DFT results

LaBN$_{2}$ (R-3c) by DFT-HSE06 => formation enthalpy -1.44 eV/atom
Cu3Mg(OH)6Cl2 (P-3m1) by r²SCAN+U+rVV10 => formation enthalpy -1.25 eV/atom
Ba2ZnMoO6 (Fm-3m) by DFT-r2SCAN => formation enthalpy -2.59 eV/atom
Mn$_{2}$Si$_{4}$O$_{11}$ (P-1) by r²SCAN+U+rVV10 => formation enthalpy -2.66 eV/atom
Na$_{4}$P$_{2}$Se$_{6}$ (P2$_{1}$/c) by r²SCAN+rVV10 => formation enthalpy -0.82 eV/atom
Be3(PO4)2 (R3) by DFT-r2SCAN => formation enthalpy -2.67 eV/atom
La$_{3}$Cu$_{3}$Sb$_{4}$ (I-43d) by r²SCAN+rVV10 => formation enthalpy -0.96 eV/atom
MgScZrTi$_{2}$N$_{5}$ (R3m) by DFT-r2SCAN => formation enthalpy -1.82 eV/atom